Calculated properties

According to DFT-HSE06, AuBa2BrI4 (C2/m) has a formation energy of -1.61 eV/atom. At the HSEsol level, cubic perovskite I3RbSn shows a computed least direct gap of 0.45 eV, a density of 4.18 g/cm³ and an energy above competing phases of 42 meV/atom.